DFT results

With r2SCAN molecular dynamics, we obtain for the recoil ejection of Si from the surface of chlorine-terminated silicon (100) in the 2×1 reconstruction (one Cl at each end of every dimer) (outward normal kick of 13.44 eV, Si site with 4 Si-Si bonds to the surface, 3.15 Å down from the uppermost atom, 1.18 nm² surface cell at 0 K, one trajectory) a magnetic moment within the Si's atomic spheres (at 5.71 fs) of 0.00 μB, a magnetic moment within the Si's atomic spheres (at 12.03 fs) of 0.00 μB, a magnetic moment within the Si's atomic spheres (at 17.96 fs) of 0.00 μB, a magnetic moment within the Si's atomic spheres (at 25.81 fs) of 0.12 μB, a magnetic moment within the Si's atomic spheres (at 34.89 fs) of 0.00 μB and a magnetic moment within the Si's atomic spheres (at 45.49 fs) of 0.00 μB.